DFT results

ZrGeTe (P4/nmm), r2SCAN structure by GGA-PBEsol -> Fermi velocity averaged over the Fermi surface 6.89 ×10⁵ m/s
Sn₂Ir (Fm-3m), r2SCAN structure by HSE -> Fermi velocity averaged over the Fermi surface 9.95 ×10⁵ m/s